First-principles data

1. LiNbO3-type ZnPbO3 (R3c), evaluated at temperature T = 300 K: DFT-r2SCAN upper cut-off frequency enclosing 50% of the integrated spectral thermal conductivity κ(ω) for 100 nm grains 66 cm^-1, upper cut-off frequency enclosing 90% of the integrated spectral thermal conductivity κ(ω) for 100 nm grains 253 cm^-1